Simulation summary

Crystal & Space group & Case & Functional & Remark & γ$_{surf}$ [J m-2] \\
\hline
ordered Sn$_{0.125}$Ge$_{0.875}$ & P-43m, #215 & (111) slab & r²SCAN & - & 1.12 \\
MoIr$_3$ & P6$_3$/mmc, #194 & (0001) slab & r²SCAN & - & 2.73 \\
La$_3$Sn & Pm-3m, #221 & (211) slab & r²SCAN & - & 0.87 \\
BeHgSi2P4 & I-4 & (103) surface & r²SCAN & may be polar & 0.94 \\
(001)-oriented Ag2HgSnTe2S2 surface & P1 & - & r²SCAN+rVV10 & - & 0.36 \\
LaCu$_5$Sn & Pnma, #62 & (103) slab & r²SCAN & - & 1.34 \\
Be8AlSn7As16 & I-4 & (105) surface & r²SCAN & - & 0.90 \\
Cu$_2$SnSe$_2$S & Cc, #9 & (110) slab & r²SCAN & - & 0.37 \\
V$_2$P$_4$S$_{13}$ & P-1, #2 & (100) slab & r²SCAN+rVV10 & - & 0.26 \\
HfCuSi2 & P4/nmm & (111) surface & r²SCAN & - & 1.65 \\
AgRh$_2$S$_4$ & Fd-3m, #227 & (210) slab & r²SCAN & - & 0.91 \\
Rh$_3$Pd & P4/mmm, #123 & (102) slab & r²SCAN & - & 2.07 \\